First-principles data

1. HfO<sub>2</sub>/SiO<sub>2</sub> bilayer on (001) silicon, Si atom (bonded to 4 O at 1.60 to 1.64 Å; 4.5 Å from the defect's centre; 1.8 Å into the amorphous SiO2 from the SiO2/HfO2 interface nearest the channel's upper face) at interstitial H (charge +1; 1.3 Å into the amorphous SiO2 from the Si/SiO2 interface at the channel's upper face) in a stack: r2SCAN ΔSCF on HSE06 geometries (remark: atoms' shifts narrowly missed their lab check; one small model of the interface; the frozen core made Si's shifts 12% too large in test molecules) defect-induced shift in the Si 2p binding energy of the same atom 0.01 eV
2. SiO2 on Si(001) (model 3), Si atom (bonded to 3 O at 1.62 to 1.64 Å and 1 Si at 2.43 Å; 5.8 Å from the defect's centre; 1.4 Å into the amorphous SiO2 from the interface) at a regular Si-Si bond with added H (charge +1; 1.1 Å into the Si from the interface) in a stack: PBEsol ΔSCF on HSE06 geometries (remark: atoms' shifts narrowly missed their lab check; one small model of the interface; the named bond stays whole, and another breaks; the frozen core made Si's shifts 12% too large in test molecules; includes this model's interface dipole) Si 2p CLS vs. the average BE inside defect-free Si 3.01 eV, ΔE<sub>init</sub>(Si 2p) relative to the mean binding energy inside the defect-free Si 1.87 eV, final-state contribution to the Si 2p core-level shift relative to the mean line inside defect-free Si 1.14 eV
3. Si<sub>3</sub>N<sub>4</sub> on (001)-oriented Si, Si atom (bonded to 4 N at 1.71 to 1.81 Å; 2.4 Å from the defect's centre; 1.6 Å into the amorphous Si3N4 from the interface) at interstitial H (charge +1; 1.5 Å into the amorphous Si3N4 from the interface) in a stack: HSE06 ΔSCF (remark: atoms' shifts narrowly missed their lab check; one small model of the interface; the frozen core made Si's shifts 12% too large in test molecules) defect-induced shift in the Si 2p binding energy of the same atom 0.96 eV
4. diamond cubic elemental silicon (Fd-3m, cubic), nearest-neighbor Sn<sub>Si</sub>–C<sub>i</sub> pair, charge 0, atom: Si with 1 C at 1.79 Å, 3 Si at 2.32 to 2.64 Å and 1 Sn at 2.67 Å, 1.8 Å from the defect: PBEsol ΔSCF on r2SCAN geometries (remark: such values missed their lab check; one k-point can split like atoms by about 0.3 eV; the frozen core may make Si's shifts 10 to 20% too large) Si 2p core-electron binding energy shift (ΔCEBE) relative to the pristine lattice 0.18 eV
5. SiO<sub>2</sub>/4H-SiC(11-20) system with nitrogen incorporation, Si atom (bonded to 1 N at 1.89 Å and 2 C at 2.05 to 2.08 Å; 0.0 Å from the defect's centre; 0.4 Å into the 4H-SiC from the interface) at a Si dangling bond (backed by two C and one N) (charge -1; 0.4 Å into the 4H-SiC from the interface) in a stack: r2SCAN ΔSCF on HSE06 geometries (remark: atoms' shifts narrowly missed their lab check; one small model of the interface; the frozen core made Si's shifts 12% too large in test molecules) Si 2p BE shift (reference: mean peak position inside defect-free 4H-SiC) -1.61 eV
6. quartz (silicon dioxide) (P3<sub>2</sub>21, trigonal), nearest-neighbor Ge<sub>Si</sub>–O<sub>i</sub> pair, charge -2, atom: Si with 5 O at 1.67 to 1.78 Å, 1.6 Å from the defect: PBEsol ΔSCF on r2SCAN geometries (remark: such values missed their lab check; the frozen core may make Si's shifts 10 to 20% too large) Si 2p core-electron binding energy shift (ΔCEBE) relative to the pristine lattice -3.02 eV
7. corundum (aluminium oxide), nearest-neighbor Si<sub>Al</sub>–v<sub>O</sub> pair, charge +1, atom: Si with 5 O at 1.80 to 2.02 Å, part of the defect: HSE06 ΔSCF on r2SCAN geometries (remark: such values missed their lab check; the frozen core may make Si's shifts 10 to 20% too large) Si 2p binding energy minus that of silicon substituting for aluminum in charge state +1 -1.25 eV
8. 4H-carborundum (P6<sub>3</sub>mc, hexagonal), C<sub>i</sub>, 4H polytype, charge -2, on the C site with 4 Si at 1.89 Å, atom: Si with 5 C at 1.84 to 1.97 Å, 2.0 Å from the defect: PBEsol ΔSCF on r2SCAN geometries (remark: such values missed their lab check; the frozen core may make Si's shifts 10 to 20% too large) Si 2p XPS chemical shift vs. the equivalent site in the defect-free crystal -1.05 eV, Si 2p core-level binding energy shift relative to the average over Si sites in the perfect crystal -1.02 eV
9. SiO<sub>2</sub>-on-Si<sub>3</sub>N<sub>4</sub> structure, Si atom (bonded to 4 N at 1.68 to 1.82 Å; 3.1 Å from the defect's centre; 6.9 Å into the amorphous Si3N4 from the interface) at an N vacancy (charge -1; 4.6 Å into the amorphous Si3N4 from the interface) in a stack: PBEsol ΔSCF on HSE06 geometries (remark: atoms' shifts narrowly missed their lab check; one small model of the interface; the frozen core made Si's shifts 12% too large in test molecules) Si 2p binding energy shift relative to the average inside the defect-free amorphous Si<sub>3</sub>N<sub>4</sub> -0.05 eV, initial-state part of ΔE<sub>B</sub>(Si 2p) w.r.t. the mean E<sub>B</sub> of interior sites in amorphous Si<sub>3</sub>N<sub>4</sub> with the defect absent -0.02 eV, Si 2p binding energy shift arising from final-state effects, relative to the average line inside the amorphous Si<sub>3</sub>N<sub>4</sub> in the absence of the defect -0.03 eV
10. SiO<sub>2</sub>-capped Si<sub>0.75</sub>Ge<sub>0.25</sub>(110) pseudomorphically strained to silicon, Si atom (bonded to 2 Si at 2.33 to 2.35 Å and 2 Ge at 2.36 to 2.37 Å; 2.7 Å into the Si0.75Ge0.25 from the interface) in a stack: HSE06 ΔSCF (remark: atoms' shifts narrowly missed their lab check; one small model of the interface; the frozen core made Si's shifts 12% too large in test molecules) Si 2p binding energy shift relative to the average inside the Si<sub>0.75</sub>Ge<sub>0.25</sub> layer -0.08 eV
11. a-HfO<sub>2</sub>/a-SiO<sub>2</sub> stack, Si atom (bonded to 3 O at 1.69 to 1.78 Å; 1.5 Å from the defect's centre; 2.1 Å into the amorphous SiO2 from the interface) at an O vacancy (charge -1; spin moment 1 μB; 3.1 Å into the amorphous SiO2 from the interface) in a stack: HSE06 ΔSCF (remark: atoms' shifts narrowly missed their lab check; one small model of the interface; the mean of any spin-split line; the frozen core made Si's shifts 12% too large in test molecules; not converged with the cell's size) defect-induced shift in the Si 2p binding energy of the same atom -2.55 eV